Task: estimate the r2SCAN on HSE06 geometries result for Co_{Ga} in hexagonal GaN (charge 0, spin 2, about Cs symmetry, nucleus: N with 3 Ga at 1.94 to 1.95 Å and 1 Co at 1.96 Å, 1.96 Å from the atom with the most spin, mean of 3 alike).
Answer: e²Qq/h (¹⁴N) -0.43 MHz and Voronoi spin population of the atom 0.208 electrons

Task: estimate the r2SCAN on HSE06 geometries result for C_{N}–V_{N} in β-Si3N4 (P6_3/m) (charge -1, spin 1/2, on the N site with 3 Si at a mean 1.73 Å and the N site with 3 Si at a mean 1.74 Å, about Cs symmetry, nucleus: N with 3 Si at 1.72 to 1.75 Å, 1.75 Å from the atom with the most spin, mean of 2 alike).
Answer: e²Qq/h (¹⁴N) -2.37 MHz and Voronoi spin population of the atom 0.036 electrons

Task: estimate the r2SCAN on HSE06 geometries result for Si_{N} in wurtzite AlN (charge +2, spin 3/2, about C3v symmetry, nucleus: N with 4 Al at 1.84 to 1.91 Å, 3.17 Å from the atom with the most spin, mean of 6 alike).
Answer: e²Qq/h (¹⁴N) 0.23 MHz and Voronoi spin population of the atom 0.069 electrons

Task: estimate the r2SCAN on HSE06 geometries result for Zn_{Si} in sinoite (Si2N2O) (charge -1, spin 1/2, about C1 symmetry, nucleus: N with 3 Si at 1.72 to 1.73 Å, 2.72 Å from the atom with the most spin).
Answer: e²Qq/h (¹⁴N) -1.67 MHz and Voronoi spin population of the atom 0.063 electrons

Task: estimate the PBEsol on HSE06 geometries result for Ge on In's site next to N on O's site in bixbyite In2O3 (Ia-3) (charge +3, spin 1/2, on the In site with 6 O at a mean 2.19 Å, about C1 symmetry, nucleus: N with 1 O at 1.35 Å and 1 Ge at 1.87 Å, part of the defect and with the most spin) (remark: the sign means little, as η is near 1).
Answer: e²Qq/h (¹⁴N) -3.55 MHz

Task: estimate the PBEsol on HSE06 geometries result for N_{O}–V_{O} in o-HfO2 (Pca2_1) (charge 0, spin 1/2, on the O site with 3 Hf at a mean 2.10 Å and the O site with 4 Hf at a mean 2.18 Å, about C1 symmetry, nucleus: N with 4 Hf at 2.07 to 2.21 Å, part of the defect, 4.47 Å from the atom with the most spin) (remark: the electron may be partly the host's own; the sign means little, as η is near 1).
Answer: e²Qq/h (¹⁴N) -0.72 MHz

Q: What does r2SCAN on HSE06 geometries give for Li_{Zn}–N_{O} in InGaZnO4 (P2/m) (Ga and Zn ordered in rows, charge +3, spin 1/2, on the O site with 2 Ga and 2 Zn at a mean 1.99 Å, about C1 symmetry, nucleus: N with 2 O at 1.32 to 1.38 Å and 1 Li at 1.86 Å, part of the defect and with the most spin)?
A: The e²Qq/h (¹⁴N) is 5.24 MHz and the Voronoi spin population of the atom is 0.605 electrons.

Task: estimate the r2SCAN on HSE06 geometries result for C on N's site in h-BN (P63/mmc) (at the measured lattice, charge 0, spin 1/2, about D3h symmetry, nucleus: N with 3 B at 1.45 Å, 3.61 Å from the atom with the most spin, mean of 6 alike).
Answer: e²Qq/h (¹⁴N) -0.01 MHz and Voronoi spin population of the atom 0.005 electrons

Task: estimate the r2SCAN on HSE06 geometries result for N on O's site in monoclinic ZrO2 (P21/c) (charge +2, spin 1/2, on the O site with 3 Zr at a mean 2.09 Å, about C1 symmetry, nucleus: N with 1 O at 1.38 Å and 2 Zr at 2.15 to 2.26 Å, part of the defect and with the most spin).
Answer: e²Qq/h (¹⁴N) -6.84 MHz and Voronoi spin population of the atom 0.759 electrons

Task: estimate the DD-PBE0 on HSE06 geometries result for N_{O} in anatase TiO2 (I4_1/amd) (charge +2, spin 1/2, about Cs symmetry, nucleus: N with 1 O at 1.37 Å and 3 Ti at 1.97 to 2.69 Å, part of the defect and with the most spin) (remark: this charge is never the stable one; the sign means little, as η is near 1).
Answer: e²Qq/h (¹⁴N) -4.72 MHz

Task: estimate the DD-PBE0 on HSE06 geometries result for N_{O} in quartz-type GeO2 (charge 0, spin 1/2, about C1 symmetry, nucleus: N with 2 Ge at 1.82 to 1.83 Å, part of the defect and with the most spin) (remark: the sign means little, as η is near 1).
Answer: e²Qq/h (¹⁴N) 4.46 MHz